gaseous SiH3, name: silyl radical by ωB97M-V//ωB97X-D3(BJ) => energy change of the cation on relaxation from the neutral geometry -0.77 eV, E(anion//anion) − E(anion//neutral) -0.45 eV
an interstitial O2 molecule in amorphous InGaZnO4 (cooled at 270 K/ps), at a site beside a void where it rests at charge 0 as a triplet O2 molecule, with O bonded to no metal, and O bonded to In at 2.52 Å by DD-PBE0 (remark: a learned potential made the glass; not checked against measurements, and a related check on crystals missed; one site in one model) => effective two-electron correlation energy (U_eff) 0.53 eV
the reaction Ti(C6H6)2(g) + 3 AlH3(N(CH3)3)(g) → Al3Ti(s) + C6H6(g) + 3 N(CH3)3(g) + 9/4 C2H4(g) + 3/2 CH4(g) by RPBE//rev-vdW-DF2 (remark: this method missed its lab check, putting depositions too far uphill) => ZPE-uncorrected reaction energy (electronic energies only) -4.17 eV, reaction Gibbs energy at 200 °C with all gaseous species at partial pressures of 1 bar -6.22 eV, reaction Gibbs energy at 300 °C with all gaseous species at partial pressures of 1 bar -6.74 eV, reaction Gibbs energy at 400 °C with all gaseous species at partial pressures of 1 bar -7.26 eV
AlMe2Cl adsorbed on GaAs(100)-(2×2), ending in As dimers with one H each, molecular adsorption, coverage 0.78 nm⁻² by r2SCAN+rVV10 => sum of the net atomic Bader charges over the adsorbate -0.04 e, vacuum energy level shift on adsorption 0.30 eV